DFT results

Formula & Space group & Case & Method & Remark & Result \\
\hline
LaB6 & Pm-3m & neutral La vacancy, 28-atom cell & rSCAN & - & electronic density of states near the Fermi level (within about 0.4 eV) 0.058 states/eV per atom \\
ReCoB & - & (100) film, about 8 Å thick & PBEsol & - & electron work function 5.4 eV \\
In4AsP3 & P-43m & - & PBEsol & - & a 5.930 Å; volumetric mass density 4.994 g cm⁻³; mean NN distance 2.561 Å; avg. distance from P to its 4 NNs 2.554 Å \\
BiVO4 & P4/nbm & (100) surface, 8.4 Å film & PBE & doubtful: it includes the strain energy of another functional's geometry & surface energy per unit area 0.2 J/m2 \\
Na$_2$HCl & - & slab cut parallel to the (11$\bar{2}$0) plane, film thickness ~7 Å, {110}-oriented with respect to the parent cubic axes & PBEsol & - & IP 4.8 eV \\
RuCoNi$_2$ & Cm, no. 8 & - & WC & - & magnetic moment 0.5 μ_B/atom \\
AuScSSe & P3m1, no. 156 & freestanding sheet, number of layers: 3 & vdW-DF-cx & doubtful & electron work function 5.2 eV \\
TaWMo & Fmm2 & (100) surface, 7.9 Å film & PBE & doubtful: it includes the strain energy of another functional's geometry & surface energy per unit area 3.5 J/m2 \\
InI & - & (010) film, about 12 Å thick, with Tl for the outermost In & HSE06@PBE & - & CBM depth below vacuum 2.6 eV \\
monoclinic InSe & - & freestanding sheet, number of layers: 2 & LDA & - & IP 5.6 eV \\
ordered CdS$_{0.6}$Se$_{0.4}$(11$\bar{2}$0) surface & R3m, no. 160 & 4.3 Å thick & PET-OMAD-S (machine-learned potential) & - & surface energy per unit area 0.3 J/m2 \\
WP & P-6m2 & S substituting for P, 25% S & PBEsol & - & a 3.214 Å; unit-cell edge length c 3.192 Å; average distance from the impurity site to the 6 nearest atoms 2.448 Å; ΔV$_{atom}$/V$_{atom}$ -0.196 % \\